First-principles data

formula	case	method	Ti 3d share of the extra electron's orbital in the relaxed anion [%]	C 2p share of the extra electron's orbital in the relaxed anion [%]	root-mean-square radius of the extra electron's orbital in the relaxed anion [Å]
gaseous Ti(MeCp)H3	name: trihydrido(methylcyclopentadienyl)titanium	ωB97M-V//ωB97X-D3(BJ)	89	6	1.2